Task: estimate the r²SCAN result for a neutral Cd-site vacancy (site 3 of 4) in Cd4 Hg2 S1 Se5 [No. 8] (36-atom cell).
Answer: calculated widest gap near the Fermi level 0.649 eV and calculated gap between filled and empty levels 0.000 eV

Q: What does PBE+D3 give for Bi1 S1 Sb1 Te2 [No. 160] (under +1% of biaxial strain in the (0001) plane)?
A: The calculated widest gap near the Fermi level is 0.648 eV and the calculated gap between filled and empty levels is 0.648 eV.